Computed values

Compound; Space group; Case; Theory; Remark; Result
orthorhombic germanium selenide; -; uniaxially strained by +1.5% along [001], zero transverse strain; DFT-LDA; doubtful: it relaxed to a cell whose proportions differ from the given one's by over 8%; effective mass of electrons 0.17 m0
Cu₂InAlO₄; No. 187; external pressure of 6 GPa; GGA-PBEsol; -; dilatation ΔV/V -3.889 %